Relaxed structures from a DFT study of interstitial H near the interface of amorphous SiO2 on β-Ga2O3(-201)

They can include metastable forms and reference structures, such as a clean host or a free molecule. Learned potentials proposed many of the starting structures, and made any amorphous part.

A periodic cell (Ga60HO156Si33, net moment 1 μB), relaxed in HSE06:
250
Lattice="10.5862 0 0 0.3246 10.5813 0 0 0 27.0751" pbc="T T T"
Ga 7.993 0.634 0.344
Ga 4.082 6.848 0.269
Ga 10.268 2.905 0.649
Ga 1.767 4.77 0.684
O 9.781 1.131 0.818
O 3.513 5.178 0.821
O 5.798 7.193 0.818
O 8.041 9.442 0.831
O 9.005 6.544 1.021
O 1.43 3.04 1.114
O 2.066 0.34 1.21
Ga 6.371 8.851 1.247
O 10.76 8.896 1.24
O 6.947 1.69 1.38
O 3.045 8.012 1.393
O 4.116 2.404 1.48
O 6.302 4.505 1.452
O 5.131 10.124 1.491
O 9.083 3.871 1.591
O 0.853 5.981 1.694
Ga 4.567 4.116 2.215
Ga 9.026 8.464 2.199
Ga 0.146 0.092 2.266
Ga 5.325 1.232 2.289
Ga 7.439 3.267 2.311
Ga 6.581 6.146 2.285
Ga 2.474 2.107 2.404
Ga 1.5 7.553 2.423
Ga 3.553 9.618 2.428
Ga 9.697 5.47 2.521
O 7.224 7.961 2.799
O 9.505 10.059 3.223
O 0.768 1.544 3.3
O 1.7 9.32 3.332
O 5.78 2.925 3.45
O 2.98 3.697 3.39
O 5.078 5.724 3.36
O 10.051 7.293 3.394
O 3.451 0.756 3.455
O 7.957 5.332 3.451
O 6.302 0.173 3.604
O 8.517 2.282 3.666
O 4.589 8.579 3.7
O 10.72 4.402 3.752
O 2.332 6.556 3.806
Ga 7.994 0.6 4.14
Ga 10.212 2.699 4.196
Ga 1.858 4.831 4.233
Ga 4.066 6.917 4.265
Ga 6.288 9.057 4.272
Ga 10.053 7.209 5.232
H 8.27 8.805 5.231
Ga 1.54 9.437 5.222
Ga 3.42 0.936 5.293
Ga 5.595 3.081 5.256
Ga 7.759 5.242 5.287
O 5.09 1.418 5.882
O 7.277 3.566 5.868
O 9.457 5.634 5.907
O 1.054 7.778 5.869
O 3.203 9.856 5.862
O 0.058 0.038 6.044
O 8.813 8.462 6.002
O 7.899 0.691 6.053
O 2.271 2.143 6.091
O 10.095 2.806 6.079
O 4.441 4.249 6.091
O 1.683 4.917 6.103
O 6.59 6.419 6.08
O 3.859 7.028 6.119
O 5.979 9.184 6.175
Ga 6.072 0.357 7.134
Ga 0.718 1.571 7.078
Ga 8.29 2.472 7.066
Ga 2.901 3.667 7.117
Ga 10.513 4.534 7.117
Ga 5.04 5.776 7.109
Ga 2.102 6.663 7.095
Ga 4.219 8.823 7.134
Ga 9.414 10.127 7.125
Ga 7.095 7.913 7.22
O 9.49 1.24 8.111
O 3.27 5.41 8.132
O 0.533 6.087 8.119
O 5.408 7.534 8.147
O 2.677 8.207 8.117
O 7.638 9.662 8.094
O 6.771 1.873 8.165
O 1.1 3.316 8.166
O 8.945 3.953 8.169
O 10.408 8.95 8.249
O 4.842 10.371 8.162
O 1.688 0.5 8.344
O 6.093 4.718 8.338
O 8.248 6.823 8.302
O 3.913 2.624 8.399
Ga 9.943 7.277 8.837
Ga 7.772 5.148 8.911
Ga 1.511 9.397 8.866
Ga 3.363 0.962 8.995
Ga 5.598 3.059 8.975
Ga 9.344 1.348 9.956
Ga 0.95 3.424 10.041
Ga 3.122 5.517 9.985
Ga 5.252 7.663 10.007
Ga 7.424 9.819 9.969
O 6.984 8.089 10.408
O 9.15 10.249 10.404
O 4.809 5.957 10.493
O 0.408 1.777 10.596
O 2.622 3.877 10.628
O 9.82 7.305 10.688
O 4.176 8.917 10.715
O 1.308 9.413 10.699
O 5.976 0.36 10.839
O 3.134 1.149 10.81
O 5.628 3.234 10.832
O 7.667 5.202 10.786
O 2.026 6.765 10.773
O 10.358 4.575 10.938
O 8.312 2.289 11.279
Ga 7.973 7.035 11.611
Ga 10.215 9.173 11.61
Ga 0.494 6.18 11.693
Ga 5.732 4.912 11.818
Ga 2.68 8.369 11.759
Ga 1.479 0.705 11.923
Ga 6.411 1.838 11.985
Ga 3.528 2.795 12.031
Ga 8.769 4.139 11.987
Ga 4.65 10.451 11.972
O 8.635 8.652 12.454
O 10.366 0.172 12.64
O 6.36 6.476 12.627
O 2.923 10.005 12.7
O 4.751 1.586 12.791
O 4.189 4.412 12.844
O 0.685 7.859 12.835
Ga 9.113 1.412 12.94
O 1.915 2.309 12.946
O 8.957 5.949 12.949
O 1.411 5.16 13.024
O 3.641 7.279 13.013
O 6.965 3.691 13.175
O 5.689 9.372 13.19
O 7.473 0.742 13.348
O 9.678 3.105 13.351
Ga 7.467 9.512 13.534
Ga 3.088 5.679 13.594
Ga 0.831 3.545 13.746
Ga 5.375 7.635 13.719
Si 8.397 6.575 14.419
Si 0.54 7.885 14.467
O 7.377 7.852 14.521
Si 6.971 3.871 14.828
O 0.841 9.385 14.943
O 9.761 7.223 15.042
O 1.646 6.868 15.067
O 7.777 5.257 15.162
O 4.825 7.245 15.405
O 7.639 2.556 15.518
O 5.482 3.973 15.495
O 0.734 4.195 15.454
O 9.245 0.408 15.622
O 3.13 5.16 15.64
Si 1.493 5.502 15.951
Si 0.471 10.448 16.095
O 1.134 1.148 16.294
Si 8.087 1.278 16.392
O 3.215 2.803 16.427
Si 4.165 4.1 16.401
Si 4.849 8.044 16.76
O 3.9 9.381 16.831
O 6.842 0.364 16.887
O 6.373 8.496 17.139
Si 2.103 2.01 17.295
O 0.944 5.939 17.376
O 0.499 9.558 17.429
O 8.882 1.735 17.709
O 4.476 4.588 17.917
O 4.245 7.156 17.992
Si 6.737 9.807 17.996
O 3.012 1.061 18.203
O 8.077 4.154 18.173
O 1.28 2.95 18.33
Si 3.799 10.118 18.282
O 9.134 6.428 18.699
Si 4.862 5.916 18.8
O 6.463 6.135 18.803
Si 10.754 6.277 18.755
O 5.35 10.141 18.819
Si 8.426 2.742 18.863
Si 0.985 9.213 18.93
O 7.981 9.544 19.007
Si 7.888 5.473 19.093
O 2.572 9.451 19.13
O 0.742 7.667 19.288
O 7.057 2.215 19.558
Si 0.605 3.454 19.725
O 0.532 5.066 19.738
O 9.696 2.848 19.849
O 10.541 10.104 19.82
O 4.292 5.892 20.311
Si 8.994 9.809 20.252
O 7.885 4.978 20.63
Si 6.936 1.565 21.047
O 8.103 0.468 21.092
O 1.389 3.065 21.055
O 5.491 0.885 21.275
O 9.091 8.569 21.288
O 3.313 10.286 21.706
Si 4.385 5.592 21.917
Si 7.288 4.358 22.008
Si 4.131 0.821 22.149
O 3.538 2.302 22.146
O 7.32 2.742 22.078
O 5.725 4.723 22.143
Si 2.336 3.342 22.328
O 3.027 4.8 22.324
O 0.874 8.806 22.518
Si 9.813 8.671 22.743
Si 2.158 9.788 22.798
O 4.519 6.882 22.887
O 8.253 4.938 23.152
O 1.198 0.602 23.27
O 9.297 7.364 23.547
O 9.273 10.021 23.47
O 4.541 0.517 23.679
O 1.484 3.102 23.709
O 3.051 9.197 24
Si 8.257 6.237 24.113
O 6.718 6.644 24.254
Si 0.933 1.726 24.374
Si 5.203 7.182 24.36
O 5.51 8.763 24.628
Si 4.39 9.896 24.626
O 9.94 1.613 24.707
Si 9.008 0.26 24.86
O 4.239 6.68 25.535
O 7.695 0.753 25.621
O 8.734 5.808 25.576
O 1.673 1.42 25.794
O 9.948 9.713 25.869
O 4.076 10.475 26.103
O 0.246 7.237 26.278
O 1.814 9.372 26.323
Si 2.259 0.17 26.66
O 10.718 4.638 26.701
Si 9.807 6.045 26.735
Si 0.375 8.788 26.668

A periodic cell (Ga120HO312Si66, charge +1), relaxed in HSE06:
499
Lattice="10.9108 10.5813 0 -10.2616 10.5813 0 0 0 27.0751" pbc="T T T"
Ga 4.107 6.846 0.305
Ga -6.491 6.858 0.307
Ga -2.269 11.186 0.366
Ga 8.307 11.206 0.357
Ga -0.324 2.934 0.644
Ga 1.762 4.784 0.696
Ga -0.007 13.488 0.665
Ga 2.068 15.374 0.706
O -0.818 1.143 0.848
O -0.493 11.716 0.85
O 3.514 5.181 0.854
O -4.781 7.199 0.928
O 5.825 7.196 0.922
O -2.543 9.415 0.908
O 3.814 15.782 0.86
O 8.044 9.443 0.953
O 1.425 3.046 1.122
O -1.612 6.561 1.05
O 1.737 13.642 1.132
O -1.286 17.171 1.066
O -8.212 10.921 1.206
O 2.387 10.932 1.217
Ga -4.208 8.857 1.338
O 0.176 8.906 1.268
O 0.462 19.538 1.266
O -7.566 8.023 1.398
O 3.04 8.016 1.381
Ga 6.361 8.863 1.351
O -3.323 12.234 1.407
O 7.26 12.241 1.412
O -4.318 4.503 1.464
O -5.457 10.123 1.538
O 5.121 10.135 1.513
O -6.148 12.971 1.496
O 4.425 12.991 1.478
O -3.966 15.071 1.483
O -1.531 3.893 1.56
O -1.2 14.478 1.579
O 0.831 6 1.686
O 1.135 16.592 1.707
Ga -1.24 18.897 2.147
Ga -10.02 10.708 2.165
Ga -5.705 14.683 2.225
Ga 4.865 14.694 2.22
Ga -3.161 3.275 2.278
Ga -4.015 6.126 2.344
Ga -1.551 8.475 2.277
Ga 0.472 10.671 2.281
Ga -4.939 11.806 2.341
Ga 5.616 11.819 2.318
Ga -2.824 13.819 2.305
Ga 1.488 7.562 2.424
Ga -7.049 9.611 2.44
Ga 3.519 9.624 2.419
Ga -7.782 12.71 2.426
Ga 2.788 12.689 2.409
Ga -3.697 16.696 2.353
Ga -0.9 5.487 2.538
Ga 1.831 18.123 2.475
Ga -0.561 16.031 2.57
O -3.39 8.016 2.982
O 7.211 8.005 2.971
O 0.776 1.532 3.289
O -8.904 9.317 3.346
O 1.711 9.322 3.331
O -1.063 10.068 3.263
O 1.107 12.118 3.309
O 2.975 3.7 3.406
O -2.641 5.329 3.447
O -5.509 5.681 3.401
O 5.071 5.687 3.401
O -0.557 7.295 3.42
O 9.514 10.127 3.369
O 3.304 14.266 3.406
O -0.215 17.922 3.432
O -6.802 11.327 3.466
O 3.805 11.34 3.458
O 6.114 13.449 3.462
O -4.479 13.46 3.464
O -2.295 15.938 3.462
O -2.054 2.324 3.625
O -3.896 10.687 3.638
O 6.666 10.672 3.605
O -1.725 12.866 3.649
O 0.136 4.384 3.715
O -6.047 8.536 3.691
O 4.557 8.539 3.659
O 0.471 14.959 3.746
O 2.322 6.545 3.782
O 2.664 17.101 3.806
Ga -0.354 2.694 4.194
Ga 1.837 4.837 4.24
H 9.984 9.841 4.163
Ga -2.229 11.195 4.175
Ga 8.206 11.347 4.218
Ga -0.034 13.263 4.217
Ga -6.526 6.869 4.295
Ga 4.04 6.887 4.27
Ga 6.205 9.036 4.27
Ga -4.389 9.055 4.272
Ga 2.181 15.389 4.269
Ga 1.546 9.418 5.233
Ga -2.813 5.223 5.294
Ga -0.649 7.319 5.291
Ga -8.985 9.383 5.271
Ga -6.841 11.519 5.314
Ga 3.742 11.515 5.309
Ga -4.662 13.659 5.276
Ga 5.904 13.674 5.271
Ga -2.488 15.806 5.307
Ga -0.317 17.881 5.317
O 1.033 7.764 5.846
O 3.228 9.831 5.834
O -3.303 3.543 5.851
O -1.119 5.639 5.877
O -7.333 9.832 5.855
O -5.159 11.982 5.87
O 5.432 11.984 5.862
O -2.97 14.13 5.857
O -0.791 16.215 5.888
O 1.372 18.321 5.854
O -4.001 6.409 6.031
O 6.586 6.42 6.025
O -1.855 8.507 6
O 8.741 8.52 5.981
O -10.227 10.576 5.958
O 0.386 10.614 6.019
O -2.362 11.295 6.049
O -0.493 2.793 6.06
O 1.68 4.91 6.098
O -6.728 7.022 6.126
O 3.853 7.028 6.107
O -4.559 9.158 6.09
O 6.031 9.167 6.082
O 8.203 11.313 6.063
O -8.008 12.714 6.078
O 2.592 12.716 6.094
O -0.16 13.385 6.08
O -5.82 14.83 6.087
O 4.758 14.837 6.094
O 2.011 15.484 6.12
Ga -1.193 10.038 7.04
Ga 0.692 1.557 7.072
Ga -2.294 2.471 7.091
Ga 2.893 3.668 7.119
Ga -0.076 4.547 7.107
Ga -5.525 5.786 7.119
Ga 5.051 5.789 7.103
Ga 2.081 6.666 7.089
Ga -3.377 7.92 7.108
Ga 7.197 7.925 7.108
Ga -6.334 8.793 7.147
Ga 4.229 8.799 7.125
Ga 9.383 10.036 7.059
Ga -4.163 10.941 7.134
Ga 6.406 10.95 7.149
Ga 1.027 12.134 7.093
Ga -1.96 13.038 7.081
Ga 3.221 14.24 7.14
Ga 0.249 15.115 7.125
Ga 2.418 17.231 7.112
O -1.086 1.208 8.074
O 1.097 3.311 8.149
O 3.272 5.413 8.117
O 0.532 6.084 8.115
O -5.131 7.543 8.106
O 5.446 7.553 8.091
O -7.905 8.203 8.102
O 2.677 8.204 8.1
O -2.97 9.679 8.082
O 7.617 9.682 8.078
O -5.733 10.361 8.114
O 4.845 10.358 8.109
O -0.764 11.801 8.092
O 3.604 15.988 8.138
O 0.858 16.661 8.124
O -1.635 3.952 8.156
O -0.172 8.948 8.247
O -3.492 12.465 8.156
O 7.098 12.463 8.173
O 1.43 13.89 8.169
O -1.315 14.535 8.16
O 0.159 19.522 8.237
O -4.477 4.712 8.321
O -2.329 6.81 8.289
O -8.564 11.056 8.294
O 2.03 11.062 8.325
O -4.159 15.302 8.313
O -2.004 17.397 8.279
O -6.342 13.191 8.37
O 4.255 13.185 8.384
Ga -0.644 7.279 8.835
Ga -0.32 17.857 8.838
Ga -2.804 5.15 8.916
Ga -9.072 9.387 8.865
Ga 1.511 9.388 8.864
Ga -2.486 15.733 8.909
Ga -6.893 11.528 8.966
Ga 3.698 11.524 8.985
Ga -4.665 13.649 8.965
Ga 5.925 13.648 8.985
Ga -1.228 1.327 9.931
Ga -0.905 11.91 9.938
Ga 0.957 3.42 10.032
Ga 3.132 5.519 9.976
Ga -5.305 7.656 9.974
Ga 5.273 7.663 9.96
Ga -3.15 9.811 9.955
Ga 7.435 9.81 9.96
Ga 1.284 13.998 10.049
Ga 3.461 16.095 9.996
O -3.582 8.081 10.4
O 6.999 8.08 10.388
O -1.427 10.237 10.402
O 9.163 10.233 10.386
O -5.754 5.952 10.473
O 4.826 5.96 10.46
O 0.424 1.761 10.56
O 2.637 3.869 10.601
O 0.746 12.343 10.581
O 2.964 14.447 10.618
O -0.758 7.297 10.684
O -6.394 8.904 10.682
O 4.19 8.91 10.681
O 1.318 9.406 10.694
O -0.434 17.881 10.684
O 1.644 19.989 10.691
O -2.91 5.195 10.783
O 2.034 6.762 10.762
O -4.278 10.939 10.815
O 6.308 10.94 10.816
O -7.118 11.715 10.776
O 3.474 11.718 10.794
O -4.629 13.819 10.817
O 5.961 13.817 10.832
O -2.588 15.78 10.777
O 2.359 17.342 10.769
O -0.218 4.568 10.928
O 0.105 15.151 10.935
O -1.938 12.863 11.262
O 8.652 12.86 11.259
Ga -2.604 7.032 11.613
Ga -0.36 9.165 11.612
Ga -2.286 17.614 11.609
Ga -0.036 19.745 11.608
Ga 0.504 6.176 11.689
Ga -7.881 8.36 11.744
Ga 2.701 8.361 11.741
Ga 0.825 16.758 11.695
Ga -4.526 15.498 11.806
Ga 6.065 15.494 11.823
Ga -5.918 10.445 11.947
Ga -8.769 11.275 11.902
Ga 1.814 11.275 11.915
Ga -1.807 4.132 11.982
Ga 4.664 10.445 11.955
Ga -3.838 12.415 11.967
Ga 6.749 12.413 11.976
Ga -6.724 13.377 12.013
Ga 3.864 13.374 12.032
Ga -1.488 14.714 11.983
O 8.639 8.651 12.444
O -1.938 8.644 12.456
O -4.217 6.474 12.625
O 6.365 6.475 12.617
O 0.117 10.748 12.635
O 10.705 10.749 12.624
O -7.643 9.998 12.676
O 2.941 9.995 12.683
O 4.192 4.415 12.826
O 0.692 7.853 12.832
O -5.504 12.164 12.764
O 5.087 12.161 12.778
O 4.518 14.996 12.839
O 1.014 18.437 12.832
O 1.923 2.304 12.916
O -1.621 5.942 12.946
Ga -1.139 11.987 12.927
Ga 9.45 11.986 12.925
O 2.248 12.884 12.932
O -1.298 16.527 12.943
O 1.424 5.151 13.011
O -6.931 7.273 13.005
O 3.653 7.273 13
O 1.749 15.733 13.017
O -4.885 9.367 13.172
O 5.7 9.367 13.173
O -3.288 14.267 13.165
O 7.298 14.265 13.17
O -0.896 3.096 13.338
O -2.781 11.32 13.332
O 7.809 11.319 13.333
O -0.573 13.679 13.341
Ga -3.11 9.508 13.529
Ga 7.475 9.508 13.53
Ga 3.095 5.679 13.596
Ga 3.419 16.261 13.603
Ga 0.844 3.537 13.734
Ga -5.2 7.636 13.721
Ga 5.383 7.634 13.715
Ga 1.164 14.119 13.74
Si -2.183 6.569 14.416
Si -1.857 17.15 14.415
O -3.204 7.847 14.519
O 7.384 7.846 14.514
Si 0.546 7.879 14.464
Si 0.872 18.462 14.465
Si -3.609 3.865 14.826
Si -3.285 14.446 14.821
O 0.845 9.378 14.948
O 1.172 19.961 14.946
O -0.819 7.216 15.04
O -0.494 17.799 15.039
O 1.654 6.856 15.057
O 1.978 17.44 15.059
O -2.802 5.25 15.157
O -2.477 15.831 15.154
O 0.748 4.185 15.442
O 4.828 7.248 15.4
O -5.76 7.254 15.406
O 1.068 14.77 15.448
O -2.621 13.129 15.512
O 7.967 13.128 15.514
O -4.774 14.554 15.49
O 5.813 14.553 15.496
O 3.139 5.157 15.642
O -1.013 10.986 15.625
O 9.578 10.986 15.623
O 3.463 15.739 15.644
Si 1.499 5.494 15.947
Si 1.824 16.078 15.95
Si -10.107 10.446 16.097
Si 0.476 10.445 16.096
O 1.145 1.145 16.291
O 1.466 11.726 16.29
Si 4.176 4.099 16.405
Si -2.17 11.858 16.394
Si 8.419 11.856 16.394
O -7.035 13.382 16.431
O 3.548 13.382 16.429
Si 4.498 14.679 16.407
Si -5.734 8.044 16.768
Si 4.853 8.04 16.761
O -6.685 9.38 16.844
O 3.902 9.376 16.836
O -3.413 10.944 16.897
O 7.177 10.94 16.893
O -4.21 8.496 17.15
O 6.378 8.492 17.14
Si -8.151 12.59 17.294
Si 2.434 12.587 17.293
O 0.938 5.933 17.367
O 0.503 9.565 17.436
O 1.268 16.519 17.372
O 0.83 20.145 17.436
O -1.376 12.323 17.709
O 9.214 12.319 17.709
O 4.491 4.587 17.922
O 4.808 15.167 17.924
O -6.337 7.151 17.998
O 4.253 7.15 17.995
Si -3.846 9.807 18.007
Si 6.741 9.801 18
O -2.509 4.153 18.188
O -7.246 11.643 18.21
O 3.341 11.638 18.204
O -2.186 14.737 18.194
O 1.284 2.948 18.327
Si -6.784 10.119 18.292
Si 3.803 10.114 18.286
O 1.61 13.526 18.329
O -1.45 6.427 18.709
O -1.119 17.009 18.713
Si -5.721 5.914 18.811
Si 4.871 5.915 18.81
O -4.121 6.133 18.822
Si 0.17 6.274 18.752
O -5.233 10.143 18.83
O 5.354 10.137 18.823
O -3.791 16.72 18.827
Si 0.5 16.856 18.757
Si -2.154 2.738 18.868
Si 0.99 9.211 18.935
Si -1.83 13.322 18.871
Si 1.314 19.794 18.937
O -2.605 9.546 19.024
O 7.981 9.536 19.018
Si -2.695 5.472 19.108
O -8.012 9.457 19.145
O 2.577 9.451 19.138
Si -2.366 16.057 19.114
O 0.749 7.662 19.283
O 1.077 18.245 19.289
O -3.194 12.789 19.573
O 7.391 12.786 19.564
Si 0.611 3.453 19.721
O 0.538 5.063 19.735
Si 0.938 14.032 19.723
O 0.87 15.643 19.738
O -0.042 10.094 19.834
O 0.278 20.676 19.833
O -0.883 2.843 19.854
O -0.557 13.427 19.854
O 4.301 5.893 20.325
Si -1.59 9.806 20.267
Si 8.992 9.802 20.263
O 4.618 16.473 20.325
O -2.696 4.978 20.647
O -2.363 15.569 20.656
O 1.398 3.066 21.053
O -2.152 11.046 21.115
O 8.418 11.036 21.11
Si -3.315 12.147 21.063
Si 7.259 12.142 21.053
O 1.723 13.64 21.055
O -1.497 8.567 21.307
O -4.764 11.472 21.297
O 5.806 11.475 21.279
O -1.17 19.145 21.307
O -7.267 10.292 21.73
O 3.305 10.291 21.726
Si 4.391 5.596 21.931
Si 4.708 16.17 21.931
Si -3.297 4.354 22.019
Si -2.964 14.943 22.027
O -2.935 13.327 22.093
O 7.642 13.319 22.085
Si -6.124 11.41 22.166
Si 4.454 11.403 22.162
O -6.725 12.886 22.17
O 3.855 12.881 22.186
O -4.526 15.315 22.167
O 6.051 15.306 22.161
Si 2.335 3.348 22.329
O 3.03 4.803 22.336
Si 2.652 13.924 22.337
O 3.347 15.38 22.338
O 0.873 8.803 22.538
O 1.204 19.387 22.535
Si -0.773 8.662 22.759
Si -8.427 9.793 22.811
Si 2.153 9.789 22.814
Si -0.441 19.249 22.755
O -6.078 6.871 22.919
O 4.512 6.879 22.918
O -2.336 4.925 23.175
O -2.002 15.514 23.186
O -9.081 11.181 23.283
O 1.509 11.177 23.298
O -1.317 10.005 23.503
O 9.277 10.016 23.494
O -1.28 7.351 23.564
O -0.942 17.942 23.573
O 1.468 3.109 23.706
O -5.719 11.109 23.701
O 4.879 11.088 23.688
O 1.78 13.688 23.711
O -7.539 9.209 24.024
O 3.049 9.197 24.017
Si -2.326 6.228 24.128
Si -1.999 16.825 24.129
O 6.731 6.67 24.249
O -3.861 6.649 24.266
Si 0.922 1.736 24.373
Si -5.374 7.183 24.377
Si 5.212 7.185 24.379
Si 1.236 12.315 24.383
O -5.074 8.767 24.637
Si -6.191 9.899 24.637
Si 4.386 9.899 24.64
O -0.654 1.614 24.736
O 5.503 8.765 24.669
O -0.342 12.192 24.729
Si -1.272 10.838 24.882
Si 9.316 10.849 24.871
O -1.865 5.81 25.602
O -6.311 6.692 25.585
O 4.29 6.663 25.583
O 8.001 11.333 25.644
O -1.556 16.424 25.619
O -2.588 11.323 25.651
O -8.587 12.016 25.795
O 1.975 12.024 25.812
O -0.673 9.725 25.922
O 9.9 9.727 25.913
O -6.51 10.465 26.125
O 4.062 10.492 26.113
O 0.226 7.249 26.305
O -8.801 9.394 26.328
O 1.79 9.392 26.329
O 0.549 17.844 26.329
Si -8.005 10.761 26.647
O 0.127 4.652 26.713
Si 0.36 8.798 26.692
Si 2.568 10.767 26.66
O 0.438 15.249 26.726
Si 0.677 19.397 26.688
Si -0.799 6.058 26.764
Si -0.474 16.648 26.765
